H_i in low-density a-InGaZnO$_4$ (ρ = 5.53 g/cm³), 0 charge state, H–In bond length 2.11 Å, shortest H···O distance 1.98 Å / DFT-r2SCAN (remark: a learned potential made the glass) / net charge on H by Bader partitioning: -0.14 e